Computed values

* gallium nitride (No. 160): LDA calculated band gap 1.95 eV [measured: GaN (hexagonal, P63mc): band gap 3.45 eV]
* CN6O (Pnma), +0.75% biaxial strain in the (001) plane: r2SCAN+D3(BJ) calculated band gap 3.92 eV